DFT results

formula & symmetry & system & theory & remark & result \\
\hline
HfSn2S6 & C2/m, #12 & 2D form, 2-layer stack & r2SCAN+D3(BJ) & - & mean NN distance 2.551 Å; height difference Δz between the highest and lowest atoms 8.904 Å; mean interlayer distance 5.978 Å \\
Ni3Bi2Te2 & C2/m, #12 & - & r²SCAN & - & cell volume per atom 20.9 Å^3/atom \\
Fr2PdSe2 & Immm, #71 & P_Se defect, site fraction 1/14 & HSE06 & - & substitutional energy 1.77 eV \\
ordered Mg0.5Cd0.5S & Pmmn, #59 & (010) slab, 10.6 Å thick layer & PBEsol & - & calculated band gap 1.41 eV \\
InGa2Al4N7 & R3m, #160 & neutral Li_i defect, supercell of 42 atoms & r2SCAN+D4 & - & calculated largest E_g near the Fermi energy 1.412 eV; calculated E_LUMO − E_HOMO 0.000 eV \\
CuAl2Se3I & Cm, #8 & (010) slab, 9.7 Å thick layer & r²SCAN & - & ionization potential (IP) 5.18 eV \\
Mg2ScPd2 & P-3m1, #164 & - & BLYP & doubtful: it includes the strain energy of another functional's geometry & formation energy from the elements -0.74 eV per atom \\
Ba3ZnO4 & R-3c & neutral Ba vacancy, 32-atom cell & optB88-vdW & - & total magnetic moment per cell 2 μB; largest atomic spin magnetic moment 0.369 μB \\
ordered Ga0.7Al0.3 & P-1, #2 & - & r2SCAN+D4+SOC & - & density of states within about 0.4 eV of the Fermi energy 0.366 states/eV per atom \\
LaRhGa3 & I4mm, #107 & (100) slab, 8.6 Å thick layer & SCAN+rVV10 & - & workfunction 4.04 eV \\
RaGaAs & P3m1, #156 & - & MS-PBEl & - & calculated E_LUMO − E_HOMO 0.102 eV \\
ScAl5N6 & P-4m2 & - & DD-RSH-CAM & - & calculated largest E_g near the Fermi energy 4.669 eV; calculated E_LUMO − E_HOMO 4.669 eV \\
α-Ta5Si3 & I4/mcm & Fe substituting for Ta (site 3 of 3), 5% Fe & PBEsol+DMFT & - & largest persistent d-electron local moment in the paramagnet 1.891 μB; instantaneous d-shell moment (maximum over sites) 2.369 μB \\
LaYRu2Si2 & P4mm, #99 & - & rMS-RPBEl & - & density of states within about 0.4 eV of the Fermi energy 0.628 states/eV per atom \\
IrCo & P-3m1, #164 & - & HSE06 & - & density of states within about 0.2 eV of the Fermi energy 0.559 states/eV per atom; spin polarization P close to the Fermi level 13.08 %; largest atomic spin magnetic moment 2.252 μB \\
Ca2CdAsBi & Cmc21 & (100) surface, 8.9 Å film & PBEsol & - & ionization potential (IP) 3.65 eV \\